Ru(Me-amd) adsorbed on Ru(10-15) precovered with 13.3 O per nm², 1.35 nm² cell, Me-amd: N,N'-dimethylacetamidinate by rev-vdW-DF2 (remark: the layer rearranges into a higher form than its reference, and a lower one may exist; the search may have missed a lower arrangement of the layer) → minimum Ru(ads)-Ru(surf) bond distance 2.68 Å, longest ruthenium-nitrogen bond length in the adsorbate 2.15 Å, longest carbon-nitrogen bond length in the adsorbate 1.45 Å, d(C–C) in the adsorbate 1.49 Å